- CoFe in R-3m, at 7.5 GPa: r2SCAN meta-GGA (remark: doubtful: it includes the strain energy of another functional's geometry) enthalpy difference with respect to the CsCl-type structure 247.2 meV per atom